Computed values

Within r2SCAN-D4//ωB97X-D3(BJ), the dissociative attachment of a free electron to LaOF (gas phase, products LaO⁻ and F) (remark: not checked against measurements) is found to have an E_th (thermochemical, 0 K) of 5.40 eV.